Calculated properties

Compound, Symmetry, Case, Theory, Remark, net μ_spin per cell [μ_B], Highest spin moment of any atom [μ_B]
MnCr2O4, F-43m, "neutral point defect V_{O} (site 2 of 2), 28 atoms/cell", DFT (r2SCAN), -, 24, 4.016
SnSi4C5, P3m1, "neutral Si vacancy (site 3 of 4), 30-atom cell", PBE+D3, "doubtful: the moment doesn't fit the electron count, so bands are partly filled on this k-mesh", 0.844, 0.285
SiSe2, Ibam, "point defect B_{Si}, dopant: B, 8.33%", PBE+D3, "doubtful: the moment doesn't fit the electron count, so bands are partly filled on this k-mesh", 0.888, 0.101
Hf2N2S, P-3m1, "point defect C_{N}, dopant: C, 16.7%", vdW-DF-cx, doubtful, 0.101, 0.046